ordered Al0.5Ga0.5As0.75Sb0.25 (Amm2, no. 38) by WC => formation energy from the elements -0.29 eV per atom
In2PbI5Cl (P1) by GGA-PBEsol => mean nearest-neighbour distance of Cl 2.559 angstrom
WC-type MoC, +3% (10-10) biaxial strain, out-of-plane dimension fixed by PBEsol+DMFT => largest long-lived d-shell local moment in the paramagnetic state 0.059 μ_B, max. instantaneous d moment 1.715 μ_B, quasi-particle mass in units of the bare band mass 1.068
MoRu2Si (P4/mmm, no. 123) by rSCAN => DOS within ~0.2 eV of EF 0.543 states/eV per atom, Fermi velocity averaged over the Fermi surface 5.534 10⁵ m/s
AgAlTe2O8 (C2/m) by GGA-PBEsol (remark: without LO-TO splitting) => highest optical phonon frequency at Γ 821 cm^-1
Ta2MoPt (Fm-3m, no. 225) by DFT-LDA => DOS within ~0.2 eV of EF 1.037 states/eV per atom, Fermi velocity averaged over the Fermi surface 3.887 10⁵ m/s
SrScAs (P4/nmm, no. 129) by MACE-MPA-0 (machine-learned potential) => lowest ω_opt(Γ) (< 0 if imaginary) 56.96 cm^-1
Ta2TiCo9 (P-3m1, no. 164), (0001)-plane biaxial strain: +1.5% by GGA-PBEsol => DOS within ~0.4 eV of EF 1.241 states/eV per atom, ΔE vs. the undeformed cell 8.862 meV atom⁻¹, average of the two in-plane principal stresses (tension taken as positive) 7.961 GPa